{"formula": "Pd2ZnBi", "sg": "Fm-3m", "case": "on the lattice of Pd2AgBi", "xc": "DFT-PBEsol", "min. optical phonon freq. at Γ (imag. as negative) [cm^-1]": 84.67}
{"formula": "Pb4IBr7", "sg": "Cm", "xc": "PET-OMAD-S (machine-learned potential)", "min. optical phonon freq. at Γ (imag. as negative) [cm^-1]": 16.43}
{"formula": "Mg3ZnO4", "sg": "Pm-3m", "case": "at 5 GPa", "xc": "DFT (LDA)", "min. optical phonon freq. at Γ (imag. as negative) [cm^-1]": 192.1, "mean clamped-ion dielectric constant": 3.656}
{"formula": "rutile SnO2", "sg": "P42/mnm", "case": "-3% uniaxial strain along [001]", "xc": "MACE-MPA-0 (machine-learned potential)", "min. optical phonon freq. at Γ (imag. as negative) [cm^-1]": 108.2}
{"formula": "K2CuAs", "sg": "Cmcm", "case": "(001) plane strained biaxially by -2.25%, remaining dimensions unchanged", "xc": "DFT-PBE", "min. optical phonon freq. at Γ (imag. as negative) [cm^-1]": 64.63}
{"formula": "GaInN2", "sg": "P-4m2", "case": "at a pressure of 1.5 GPa", "xc": "GFN1-xTB (tight binding)", "min. optical phonon freq. at Γ (imag. as negative) [cm^-1]": 102.2}
{"formula": "CoPd3Fe2", "sg": "Amm2", "xc": "PET-OMat-S (machine-learned potential)", "min. optical phonon freq. at Γ (imag. as negative) [cm^-1]": 61.37}
{"formula": "TcO3 (technetium(VI) oxide)", "sg": "Pm-3m", "xc": "DFT-PBE", "min. optical phonon freq. at Γ (imag. as negative) [cm^-1]": 272.6}
{"formula": "PbMgSeTe", "sg": "R3m", "case": "same cell size and shape as PbCdSeTe", "xc": "DFT-r2SCAN", "min. optical phonon freq. at Γ (imag. as negative) [cm^-1]": 49.66}
{"formula": "NbAl5", "sg": "P6_322", "case": "uniaxially strained by -0.8% along [0001]", "xc": "PET-MAD-S 1.6 (machine-learned potential)", "min. optical phonon freq. at Γ (imag. as negative) [cm^-1]": 125.2}
{"formula": "polar orthorhombic zirconium oxide", "experimental value": "ZrO2 (phase not stated): electronic permittivity = 4.8 (from refractive index squared), refractive index = 2.13", "xc": "DFT-PBEsol", "min. optical phonon freq. at Γ (imag. as negative) [cm^-1]": 125.1, "mean clamped-ion dielectric constant": 5.524, "direction-averaged n(0)": 2.350}
{"formula": "hcp Al", "sg": "P63/mmc", "case": "-2.4% biaxial strain in the (0001) plane, other dimensions held", "xc": "MEAM (force field)", "min. optical phonon freq. at Γ (imag. as negative) [cm^-1]": 123.3}
{"formula": "Ba3SrTe4", "sg": "Pm-3m", "case": "uniaxially strained by +2% along [110]", "xc": "DFT-PBEsol", "min. optical phonon freq. at Γ (imag. as negative) [cm^-1]": 39.08, "mean clamped-ion dielectric constant": 6.232, "direction-averaged n(0)": 2.496}
{"formula": "HfWO4", "sg": "Pmmm", "xc": "PET-OMAD-S (machine-learned potential)", "min. optical phonon freq. at Γ (imag. as negative) [cm^-1]": 42.45}
{"formula": "TaGe", "sg": "P6_3/mmc", "xc": "DFT-PBE", "min. optical phonon freq. at Γ (imag. as negative) [cm^-1]": 95.72}
{"formula": "BAs", "sg": "P63/mmc", "case": "-3% biaxial strain in the (0001) plane", "xc": "GFN1-xTB (tight binding)", "min. optical phonon freq. at Γ (imag. as negative) [cm^-1]": -277.9}
{"formula": "Sc2InGaS6", "sg": "R3", "xc": "vdW-DF-cx", "min. optical phonon freq. at Γ (imag. as negative) [cm^-1]": 71.31}
{"formula": "ZrSi2Ge3", "sg": "P3m1", "xc": "PET-OMat-S (machine-learned potential)", "min. optical phonon freq. at Γ (imag. as negative) [cm^-1]": -25.80}
{"formula": "Nb2N (niobium subnitride)", "sg": "P-3m1", "xc": "DFT-r2SCAN", "min. optical phonon freq. at Γ (imag. as negative) [cm^-1]": 139.3}
{"formula": "K2ClBr", "sg": "R-3m", "case": "(0001) biaxial strain, ε = -1%", "xc": "vdW-DF2", "min. optical phonon freq. at Γ (imag. as negative) [cm^-1]": 91.26}
{"formula": "Cs4NBr", "sg": "P-43m", "xc": "PET-OMat-S (machine-learned potential)", "min. optical phonon freq. at Γ (imag. as negative) [cm^-1]": 22.51}
{"formula": "Sc3InN4", "sg": "Pmmm", "case": "shear strain of +1.5% between the [100] and [010] directions", "xc": "DFT-PBE", "min. optical phonon freq. at Γ (imag. as negative) [cm^-1]": 119.8}
{"formula": "BN (boron nitride)", "sg": "Fmm2", "xc": "r2SCAN+rVV10", "min. optical phonon freq. at Γ (imag. as negative) [cm^-1]": 764.9}
{"formula": "Pb3SnF10", "sg": "Pmmm", "xc": "PET-MAD-S 1.6 (machine-learned potential)", "min. optical phonon freq. at Γ (imag. as negative) [cm^-1]": -113.1}
{"formula": "W3HfS4Se4", "sg": "P-6m2", "xc": "GFN1-xTB (tight binding)", "min. optical phonon freq. at Γ (imag. as negative) [cm^-1]": 13.41}
{"formula": "AgCrSe2 (silver chromium diselenide)", "sg": "R3m", "case": "(0001) plane strained biaxially by +1%, remaining dimensions unchanged", "xc": "DFT-PBE", "min. optical phonon freq. at Γ (imag. as negative) [cm^-1]": 39.27}
{"formula": "AgAlTe2 (silver aluminium telluride)", "sg": "P-3m1", "case": "(0001) biaxial strain, ε = +3%", "xc": "PET-OMat-S (machine-learned potential)", "min. optical phonon freq. at Γ (imag. as negative) [cm^-1]": 45.72}
{"formula": "HfMoN2", "sg": "P-6m2", "case": "at 12 GPa", "xc": "DFT-PBEsol", "min. optical phonon freq. at Γ (imag. as negative) [cm^-1]": 167.3}
{"formula": "GePb3", "sg": "P2/m", "xc": "PET-OMAD-S (machine-learned potential)", "min. optical phonon freq. at Γ (imag. as negative) [cm^-1]": 17.71}
{"formula": "InAlN2", "sg": "Cm", "xc": "DFT-PBE", "min. optical phonon freq. at Γ (imag. as negative) [cm^-1]": 93.36}
{"formula": "Ge3Si", "sg": "P-4m2", "case": "shear strain of +4.5% between the [100] and [001] directions", "xc": "PET-OMat-S (machine-learned potential)", "min. optical phonon freq. at Γ (imag. as negative) [cm^-1]": 85.72}
{"formula": "InGaSe2", "sg": "R3m", "case": "uniaxially strained by +1.5% along [1-100]", "xc": "PET-OMAD-S+D3(BJ) (machine-learned potential)", "min. optical phonon freq. at Γ (imag. as negative) [cm^-1]": 41.66}